Calculated properties

* cadmium telluride CdTe, vacant tellurium site, μ$_{tot}$(q = +1) = 1 μB, μ$_{tot}$(q = 0) = 0 μB: DD-r2SCAN (remark: one charge is never the lowest (negative U)) ΔQ (+1/0) 18.94 amu^½ Å, maximum ionic displacement between the +1 and 0 charge states 1.47 Å